the second transition state in the aqueous oxidation of the Ge-Ge bond of GeH2(OH)-GeH3 (a cluster model of germanium) by H2SO5, 3 further explicit waters, etchant at 1 mol/L, its parts already together, multistep oxidation; at this point: H transfer by ωB97M-V/SMD//B3LYP-D4 → Wiberg bond index of the Ge–Ge bond to the leaving group 0.97, IAO net charge q(Ge) of the central atom 0.65 e, IAO partial charge of the leaving germanium atom 0.29 e
amorphous In-Ga-Zn oxide (In:Ga:Zn = 2:3:1), In atom (bonded to 6 O; 3.97 Å from the defect) at an O vacancy with one H 3.4 Å away (charge -1; as H on metal; the missing O was bonded to 2 In, 1 Ga and 1 Zn; the metals nearest to the vacant site are In at 1.5 Å, In at 1.8 Å, In at 2.6 Å, In at 2.8 Å and Ga at 3.4 Å) by r2SCAN (remark: such values missed their lab check, which had only other elements; a learned potential made the glass; metals trap two of the electrons, and in HSE06 such forms are almost never as stable as charge +1) → ¹¹⁵In quadrupolar coupling constant C_Q 234 MHz, electric-field-gradient (EFG) asymmetry η 0.80
InP in F-43m, interstitial Ni at the P core of the 30° Shockley partial, Burgers vector 1/6⟨112⟩, line along ⟨110⟩, glide plane (111), core structure: glide set, with its core atoms paired along the line, one defect per 16.7 Å of line by r2SCAN (remark: not checked against measurements; includes the potential of a charged line, which depends on the cell) → charge transition level ε(0/-1) at the dislocation core, relative to the bulk VBM 0.69 eV
O dangling bond attached through one Si back-bond near the SiO2/Si(110) interface, 5.7 Å into the amorphous SiO2 from interface 1, total charge 0, reaction: O-H + H′2 → O-H′ + HH′ by r2SCAN + transition-state theory with a kT/h prefactor (remark: one path at one site in one model; the same calculation in HSE06 missed its lab check) → log10(kf/s⁻¹) with zero-point energy correction at 125 °C -21.0, log10(kf/s⁻¹) with zero-point energy correction at 400 °C -6.9, common logarithm of the zero-point-corrected back-reaction rate in s⁻¹ at 125 °C -21.1, common logarithm of the zero-point-corrected back-reaction rate in s⁻¹ at 400 °C -7.0
NH2/graphite(0001), coverage 0.77 per nm², intact by RPBE-D3//r2SCAN+rVV10 (remark: not checked against measurements) → adsorption energy E_ads (negative = exothermic) -0.15 eV
bixbyite scandium sesquioxide, substitutional zirconium impurity at the scandium site next to a substitutional aluminum impurity at the scandium site, in its lowest form at each charge by DD-r2SCAN (remark: not checked against measurements) → lowest of the three principal elastic dipole components, charge -1, Fermi level pinned to the VBM (positive = lattice dilation) -5.4 eV, P2 (principal elastic dipole components ordered P1 ≤ P2 ≤ P3, positive = expansive), q = -1, EF = E_VBM -3.0 eV, most positive principal value of the elastic dipole tensor for charge state -1, Fermi level pinned at the VBM (positive for an expansive defect) -0.9 eV
amorphous indium gallium zinc oxide with an atomic ratio of In:Ga:Zn = 2:1:3, O atom (bonded to 3 In and 1 Ga; 2.78 Å from the defect) at an O vacancy (charge 0; the missing O was bonded to 2 In, 1 Ga and 1 Zn; nearest metals In at 2.3 Å, In at 2.4 Å, Zn at 2.5 Å, Ga at 3.0 Å and Zn at 3.2 Å) by r2SCAN (remark: such values missed their lab check; a learned potential made the glass) → C_Q (e²qQ/h) of ¹⁷O 3.79 MHz, electric-field-gradient (EFG) asymmetry η 0.86
cobalt disilicide (CoSi2) in No. 225 by r2SCAN+rVV10 on rescaled r2SCAN geometries → ΔEf -0.43 eV per atom; vs experiment: formation enthalpy = -24.6 kcal/mol (298 K)
amorphous In-Ga mixed oxide with a molar In-to-Ga ratio of 1:5, Ga atom (neighbours O at 1.87, 1.89, 1.96, 1.97 and 2.03 Å; nearest metal Ga at 2.97 Å; 3.92 Å from the defect) at an O vacancy (charge +2; the missing O was bonded to 3 Ga; nearest metals Ga at 2.1 Å, Ga at 2.4 Å, Ga at 3.0 Å, Ga at 3.1 Å and Ga at 3.6 Å) by HSE06 ΔSCF on r2SCAN geometries (remark: not checked against measurements; a learned potential made the glass; includes a lasting rearrangement of the glass; without the cell's charged background, about 0.2 eV higher per unit of positive charge) → ΔBE(Ga 2p) relative to the Ga mean in the defect-free film -0.39 eV
amorphous Ga-Zn mixed oxide with a molar Ga-to-Zn ratio of 1:5, O atom (bonded to 1 Ga and 2 Zn; 2.62 Å from the defect) at an O vacancy (charge 0; the missing O was bonded to 1 Ga and 3 Zn; nearest metals Ga at 1.5 Å, Zn at 1.6 Å, Zn at 2.7 Å, Zn at 2.8 Å and Zn at 3.1 Å) by HSE06 on r2SCAN geometries (remark: such values missed their lab check; a learned potential made the glass) → C_Q (e²qQ/h) of ¹⁷O 4.64 MHz
gaseous GeMe(CF3), name: methyl(trifluoromethyl)germanium by G0W0@ωB97X-D3(BJ)//ωB97X-D3(BJ) → electron binding energy of occupied level 7, numbered downward from the highest with degenerate levels taken together 16.1 eV, electron binding energy of occupied level 8, numbered downward from the highest with degenerate levels taken together 16.3 eV, electron binding energy of occupied level 9, numbered downward from the highest with degenerate levels taken together 19.3 eV, electron binding energy of occupied level 10, numbered downward from the highest with degenerate levels taken together 19.5 eV
vitreous As2Se3, one He atom, at one cell's bottleneck, centred 2.08 Å from the nearest atom of the undisturbed glass, closest contact He to Se 2.61 Å by transition-state theory on r2SCAN+rVV10 (remark: not checked against measurements; a learned potential made the glass; a lower path may be missing; uncertain by an order of magnitude or more; a real film may be far more permeable) → decimal logarithm of the permeability P (mol m⁻¹ s⁻¹ Pa⁻¹) of that simulation cell in the dilute-gas limit at 25 °C -22.0, decimal logarithm of the permeability P (mol m⁻¹ s⁻¹ Pa⁻¹) of that simulation cell in the dilute-gas limit at 200 °C -18.7, decimal logarithm of the permeability P (mol m⁻¹ s⁻¹ Pa⁻¹) of that simulation cell in the dilute-gas limit at 400 °C -16.9